WSiO5 in C2/c, (10-1) surface, ending in half a plane of SiO over O by r²SCAN -> occupied surface-state energy referenced to the valence band top 0.43 eV, azimuthally averaged tensile surface stress -0.9 N/m
K2NaAlP2(011) surface in No. 72, outermost layer P, subsurface K by r2SCAN+rVV10 -> occupied surface-state energy referenced to the valence band top 0.15 eV, unoccupied surface-state position below the conduction band edge 0.39 eV, azimuthally averaged tensile surface stress 0.1 N/m
SrCa(O2)2 in C2, (100) surface, ending in O over half a plane of O and SrCa by r²SCAN -> occupied surface-state energy referenced to the valence band top 1.18 eV, azimuthally averaged tensile surface stress -1.0 N/m
Zr(SeO3)2 in P21/c, (011) surface, ending in O over Se and O by r²SCAN -> occupied surface-state energy referenced to the valence band top 1.14 eV, azimuthally averaged tensile surface stress 0.3 N/m
HfTi3O8(10-2) surface in No. 2, outermost layer HfTiO6, subsurface 2 Ti by r²SCAN -> occupied surface-state energy referenced to the valence band top 0.14 eV, azimuthally averaged tensile surface stress 0.3 N/m
cubic spinel ZnAl2S4(111) surface, outermost layer a half-occupied layer of Al, subsurface S by r²SCAN -> occupied surface-state energy referenced to the valence band top 1.61 eV, azimuthally averaged tensile surface stress -3.7 N/m
(NH4)3Ga2(PO4)3 in C2/c, (20-1) surface, ending in O over O, O and 3 H by r²SCAN -> occupied surface-state energy referenced to the valence band top 0.39 eV, unoccupied surface-state position below the conduction band edge 0.12 eV, azimuthally averaged tensile surface stress 2.1 N/m
Cs3SmP2S8(101) surface in No. 14, outermost layer Cs (out of CsS), subsurface a half-occupied layer of S, S, S (out of CsS), S (out of CsS), 2 P (out of CsP2S), CsS (out of CsP2S), Cs (out of CsS), Sm, 2 S, Cs (out of CsS), 2 S, a half-occupied layer of S, S, S (out of CsS) and 2 S by r2SCAN+rVV10 (remark: 4f levels left out) -> occupied surface-state energy referenced to the valence band top 0.46 eV, azimuthally averaged tensile surface stress 0.0 N/m
Nd3CuGeS7(11-20) surface in No. 173, outermost layer a half-occupied layer of Cu2Ge2S2, subsurface 2 S by r²SCAN (remark: 4f levels left out) -> occupied surface-state energy referenced to the valence band top 0.26 eV, azimuthally averaged tensile surface stress 1.4 N/m
monoclinic ScOF(001) surface, outermost layer O, subsurface F by r²SCAN -> occupied surface-state energy referenced to the valence band top 0.43 eV, azimuthally averaged tensile surface stress 1.4 N/m
Na4MoO2N2(2-21) surface in No. 2, outermost layer Na (out of Na4MoO2), subsurface N, Na3MoO2 (out of Na4MoO2) and N by r²SCAN -> occupied surface-state energy referenced to the valence band top 0.54 eV, unoccupied surface-state position below the conduction band edge 0.44 eV, azimuthally averaged tensile surface stress -0.2 N/m
Ba2MgBi2(100) surface in No. 36, outermost layer Ba2MgBi2, subsurface Ba2MgBi2 by r2SCAN+rVV10 -> occupied surface-state energy referenced to the valence band top 0.10 eV, azimuthally averaged tensile surface stress 0.1 N/m
scheelite-type ScVO4(112) surface, outermost layer O, subsurface 2 O by r²SCAN -> occupied surface-state energy referenced to the valence band top 0.25 eV, azimuthally averaged tensile surface stress 1.2 N/m
La2PtO2(103) surface in No. 139, outermost layer O, subsurface La by r²SCAN -> occupied surface-state energy referenced to the valence band top 0.30 eV, azimuthally averaged tensile surface stress 1.4 N/m
Li2SnTeO6(010) surface in No. 34, outermost layer O, subsurface 2 O by r²SCAN -> occupied surface-state energy referenced to the valence band top 0.49 eV, unoccupied surface-state position below the conduction band edge 0.28 eV, azimuthally averaged tensile surface stress 0.2 N/m
C2H6K3O8P in P-1, (100) surface, ending in half a plane of O over H by r2SCAN+rVV10 -> occupied surface-state energy referenced to the valence band top 0.36 eV, azimuthally averaged tensile surface stress 0.6 N/m
CsTbS2 in R-3m, (10-11) surface, ending in half a plane of Cs over S by r2SCAN+rVV10 (remark: 4f levels left out) -> occupied surface-state energy referenced to the valence band top 0.10 eV, azimuthally averaged tensile surface stress 0.4 N/m
ZnSiO3(100) surface in No. 72, outermost layer a half-occupied layer of Zn, subsurface 2 O by r²SCAN -> occupied surface-state energy referenced to the valence band top 0.43 eV, unoccupied surface-state position below the conduction band edge 0.18 eV, azimuthally averaged tensile surface stress 1.4 N/m
BaCaMgF6(10-10) surface in No. 163, outermost layer Ca (out of CaMg), subsurface 2 F, 2 F, Mg (out of CaMg) and 2 F by r²SCAN -> occupied surface-state energy referenced to the valence band top 0.63 eV, azimuthally averaged tensile surface stress 0.2 N/m
SrMnSeO6(11-20) surface in No. 149, outermost layer O, subsurface O and O by r2SCAN+U -> occupied surface-state energy referenced to the valence band top 0.95 eV, unoccupied surface-state position below the conduction band edge 0.28 eV, azimuthally averaged tensile surface stress 0.5 N/m
Ni2SiO4(111) surface in No. 227, outermost layer a half-occupied layer of Ni, subsurface 4 O by r2SCAN+U -> occupied surface-state energy referenced to the valence band top 0.14 eV, unoccupied surface-state position below the conduction band edge 1.89 eV, azimuthally averaged tensile surface stress -1.1 N/m
LaPO4(11-20) surface in No. 180, outermost layer a half-occupied layer of O, subsurface a half-occupied layer of O, a half-occupied layer of La2P2, a half-occupied layer of O, 2 O, a half-occupied layer of O and LaP by r²SCAN -> occupied surface-state energy referenced to the valence band top 0.42 eV, unoccupied surface-state position below the conduction band edge 0.28 eV, azimuthally averaged tensile surface stress 1.2 N/m
melilite-type Dy2Be2GeO7(100) surface, outermost layer O, subsurface Dy by r²SCAN (remark: 4f levels left out) -> occupied surface-state energy referenced to the valence band top 0.30 eV, unoccupied surface-state position below the conduction band edge 0.26 eV, azimuthally averaged tensile surface stress -1.8 N/m
PbCl2-type BaBrCl(101) surface, outermost layer Br, subsurface Ba by r2SCAN+rVV10 -> occupied surface-state energy referenced to the valence band top 0.75 eV, azimuthally averaged tensile surface stress 0.5 N/m
Al4GeO8(001) surface in No. 12, outermost layer O, subsurface Al by r²SCAN -> occupied surface-state energy referenced to the valence band top 1.52 eV, unoccupied surface-state position below the conduction band edge 0.41 eV, azimuthally averaged tensile surface stress 1.8 N/m
Sr(SCN)2(100) surface in No. 15, outermost layer S, subsurface C by r²SCAN -> occupied surface-state energy referenced to the valence band top 0.20 eV, azimuthally averaged tensile surface stress 0.6 N/m
ZrTiO4(11-1) surface in No. 13, outermost layer 2 O, subsurface O by r²SCAN -> occupied surface-state energy referenced to the valence band top 0.21 eV, azimuthally averaged tensile surface stress 3.3 N/m
Li4NpO5 in I4/m, (110) surface, ending in Li over O and Li by r²SCAN -> occupied surface-state energy referenced to the valence band top 0.13 eV, azimuthally averaged tensile surface stress -0.4 N/m
MgNi4O5(O2)2(010) surface in No. 13, outermost layer 2 O, subsurface 2 O and Mg by r²SCAN -> occupied surface-state energy referenced to the valence band top 0.15 eV, azimuthally averaged tensile surface stress -0.7 N/m
BaMgCoF6(112) surface in No. 15, outermost layer 4 F, subsurface MgCo by r2SCAN+U -> occupied surface-state energy referenced to the valence band top 0.15 eV, azimuthally averaged tensile surface stress 0.6 N/m
KBaAsO4(100) surface in No. 62, outermost layer K, subsurface O, 2 O, As and BaO by r²SCAN -> occupied surface-state energy referenced to the valence band top 0.76 eV, unoccupied surface-state position below the conduction band edge 0.14 eV, azimuthally averaged tensile surface stress 0.2 N/m
MgCrO4(110) surface in No. 12, outermost layer a half-occupied layer of O, subsurface a half-occupied layer of O and Cr by r²SCAN -> occupied surface-state energy referenced to the valence band top 0.19 eV, azimuthally averaged tensile surface stress 1.5 N/m